Computed values

Q: What does HSE06 on r2SCAN geometries give for a Ga atom (bonded to 5 O; 3.11 Å from the defect) at interstitial H (charge -1; as H on metal; nearest metals Zn at 1.7 Å, In at 2.0 Å, Ga at 2.4 Å, Zn at 3.0 Å and Ga at 3.1 Å) in amorphous phase of InGaZnO$_{4}$ (3 K/ps quench) (remark: such values missed their lab check; a learned potential made the glass; usually not the lowest form at this charge)?
A: The ⁷¹Ga C_Q is 13.8 MHz.